First-principles data

| Formula | System | Functional | Remark | Result |
|---|---|---|---|---|
| TaN(001)/a-HfO2/TaN(001) stack with 4.8 extra O atoms per nm² | Ta atom (bonded to 1 H at 1.78 Å, 2 O at 2.03 to 2.10 Å and 5 N at 2.25 to 2.44 Å; bonded to the added H; 0.5 Å outside the electrode's outer plane) at interstitial H (1.8 Å into the amorphous HfO2 from the electrode's outer plane) in a stack | LAK ΔSCF on r2SCAN geometries | atoms' shifts narrowly missed their lab check; one small model of the interface; the stack has a lower, rebuilt form | EB^F(Ta 4f, solid) − EB^V(Ta 4f, TaF5 gas) -10.70 eV; Ta 4f XPS chemical shift from the mean line of the electrode interior in the defect-free stack 1.08 eV |
| amorphous Ta2O5 film with TiN(001) top and bottom electrodes | Ta atom (bonded to 5 O at 1.88 to 2.19 Å; 3.4 Å into the amorphous Ta2O5 from the electrode's outer plane) in a stack | LAK ΔSCF on r2SCAN geometries | atoms' shifts narrowly missed their lab check; one small model of the interface; a final state screened by an electron from the metal, up to 1 eV under the poorly screened one; the oxide's binding energies are probably too high | EB^F(Ta 4f, solid) − EB^V(Ta 4f, TaF5 gas) -9.95 eV |